DFT results

compound & system & functional & remark & energy of a hydroxyl with two nearby trapped electrons relative to the hydride in charge state -1 [eV] \\
\hline
H_i in a-In-Al-Zn-O (In:Al:Zn = 3:1:2) & averaged across sites & DD-PBE0 & a learned potential made the glass; not checked against measurements; some of its traps are shallow in r2SCAN, and may ionise in a larger cell & -0.55 \\
H interstitial in amorphous In-Al-O (In:Al = 2:1) & averaged across sites & DD-PBE0 & a learned potential made the glass; not checked against measurements; some of its traps are shallow in r2SCAN, and may ionise in a larger cell & -0.44 \\
H interstitial in amorphous Sn-Zn-O (Sn:Zn = 2:1) & averaged across sites & DD-PBE0 & a learned potential made the glass; not checked against measurements; some of its traps are shallow in r2SCAN, and may ionise in a larger cell & -1.00 \\
H_i in a-In-Mg-Zn-O (In:Mg:Zn = 3:1:2) & averaged across sites & HSE06 & a learned potential made the glass; not checked against measurements; some of its traps are shallow in r2SCAN, and may ionise in a larger cell & -0.53 \\
H interstitial in amorphous In-W-O (In:W = 5:1) & averaged across sites & HSE06 (relaxed in HSE06) & a learned potential made the glass; not checked against measurements & -0.82 \\